Q: What does r²SCAN give for PdSi(010) (MnP structure type) with a single H atom adsorbed per surface supercell (137 Å² surface cell)?
A: The d(Si–H), mean over bonds between added atoms and substrate is 1.49 Å.